Formula  Space group  System  Method  Remark  WF [eV]  measured
NiPdPtCo(100) surface  I-4m2, tetragonal  slab thickness = 7.5 Å  BLYP  -  4.80  -
HfPd4In3  I4/mmm  (100) surface, 4.6 Å film  DFT-r2SCAN  -  4.50  -
Ti3Ir2NiIn2Al  -  (010) film, about 13 Å thick (on the ordered crystal's own axes), with Ga for the outermost In  DFT-PBEsol  -  4.34  -
RuO2  P42/mnm  (100) surface, 4.5 Å film  DFT (LDA)  -  5.75  RuO2 (P42/mnm): work function = 4.9 eV
VMoS3Se  Pm, monoclinic  nanosheet, 1 ML  DFT (LDA)  doubtful  6.13  -
Cu4MnS5(100) surface  I-4, tetragonal  slab thickness = 16.2 Å  DFT-PBEsol  -  5.54  -
Mo3Nb5(110) surface  P4/mmm, tetragonal  slab thickness = 9.1 Å  r2SCAN+D3(BJ)-ATM  -  4.49  -
Au3Yb(100) surface  Pmmn, orthorhombic  slab thickness = 7.4 Å  DFT-PBEsol  -  4.05  -
Pt8Ag  P-31m  (0001) surface, 13.6 Å film  DFT (LDA)  -  6.07  -
SnCa4P(101) surface  P4/mmm, tetragonal  slab thickness = 16.4 Å  DFT-r2SCAN  -  1.96  -
Ti3B4(100) surface  Immm, orthorhombic  slab thickness = 7.6 Å  MS-PBEl  -  3.82  -
In3Rh2Sc3(10-10) surface  P-62m, hexagonal  slab thickness = 19.2 Å  DFT-PBEsol  -  3.53  -
Ti2Ge(11-20) surface  P6_3/mmc, hexagonal  slab thickness = 13.4 Å  r2SCAN-L  -  4.19  -
RuYSi(100) surface  P4/nmm, tetragonal  slab thickness = 18.7 Å  DFT-r2SCAN  -  3.70  -
Pb2FeLiO6  -  (010) slab, ca. 8 Å thick, in the ordered crystal's own setting, outermost Pb sites occupied by Zr  DFT-HSE06  doubtful: the run may have ended in a false, metastable or unconverged electronic or spin state  5.32  -
RhV(110) surface  P4/mmm, tetragonal  slab thickness = 9.5 Å  DFT-PBEsol  -  4.63  -
Hf5Fe4Pd  P4/mmm  (101) surface, 9.1 Å film  DFT-r2SCAN  doubtful  4.05  -
CuNiZr2(001) surface  P2_1/m, monoclinic  slab thickness = 17.8 Å  r2SCAN+rVV10+SOC  -  3.10  -
Co3Fe2(0001) surface  R-3m, rhombohedral  slab thickness = 12.1 Å  DFT-HSE06  doubtful  4.08  -
MnNi4Ge  C2/m  (100) surface, 7.5 Å film  HSEsol  doubtful  4.05  -
MoCo2Ni  I-4m2  (100) surface, 5.3 Å film  DFT-PBEsol  -  4.76  -
Zn3Ni2PtZr3(10-10) surface  P-62m, hexagonal  slab thickness = 6.0 Å  DFT-HSE06  -  3.54  -
PdLaMgSi2(100) surface  I-4m2, tetragonal  slab thickness = 6.3 Å  r2SCAN+D3(BJ)-ATM+SOC  -  3.89  -
W2Ti2C3(010) surface  C2/m, monoclinic  slab thickness = 7.6 Å  r2SCAN+SOC  -  3.65  -
Ru4TaTi3(110) surface  P4/mmm, tetragonal  slab thickness = 8.7 Å  DFT-PBEsol  -  4.66  -
Au2Cu3Al2  C2/m  (001) surface, 18.9 Å film  SCAN+rVV10  -  4.54  -
InPd2Hf  -  (110) slab, ca. 10 Å thick  DFT-r2SCAN  -  4.24  -
Cu2AuPd2  -  (001) slab, film thickness ca. 9 Å, Miller indices {110} in the underlying tetragonal lattice, Zn substitution at the outermost Pd positions  HSEsol  -  4.12  -
Pd3MgP  -  (010) slab, ca. 8 Å thick, in the ordered crystal's own setting, outermost Mg sites occupied by Hg  OFR2  -  4.62  -
Ir3Pt  R-3m  (11-20) surface, 8.2 Å film  DFT-r2SCAN  -  5.06  -
InV2(110) surface  I4/mmm, tetragonal  slab thickness = 11.2 Å  DFT (LDA)  -  4.74  -
potassium hexafluoroplatinate(V)  R-3m, rhombohedral  (11-20) facet, slab thickness = 3.8 Å  DFT-r2SCAN  -  8.43  -